DFT results

Crystal & Case & Method & Transition-state C–C bond length for the bond being broken [Å] & ν‡ (magnitude of the imaginary frequency, fixed slab) [cm-1] & Q$_{ads}$^TS (Bader, net) [e] & ZPE correction to the forward barrier [eV] \\
\hline
CHCHCHC(a) → CHCHC(a) + CH(a) on the ruthenium (0001) surface & - & rev-vdW-DF2 & 1.91 & 450 & -1.02 & -0.05 \\
CCHCHCHC(a) → CHCHCHC(a) + C(a) on the iridium (111) surface & - & rev-vdW-DF2 & 2.58 & 30 & -0.82 & -0.06 \\
CCHCHCCHC(ads) → CCHCHC(ads) + CHC(ads) on I-covered Rh(111), initial I coverage 3.0 atoms nm⁻² & 1.01 nm² cell & rev-vdW-DF2 & 2.21 & 232 & -0.93 & -0.12 \\
CCCCO(a) → CCC(a) + CO(a) on the molybdenum (110) surface & - & rev-vdW-DF2 & 1.79 & 252 & -2.19 & -0.04 \\